Compound  Case  Method  Remark  IIR per cell (E ⊥ surface) [km/mol]
α-cristobalite SiO2(101) surface with 4.9 single silanol groups per nm²  band of the symmetric Si-N stretch of N bonded to two C and Si (mixed with the Si-C stretch of CH3 bonded to Si; symmetric N-C stretch of CH3 bonded to N; one mode per cell) at the reacting site after the step O-H* + SiMe2(NMe2)2 → O-SiMe(NMe2)2* + CH4, 1.6 nm² cell  rev-vdW-DF2  not checked against measurements; the product may have lower forms; less sure, as it couples to atoms that were held  0.0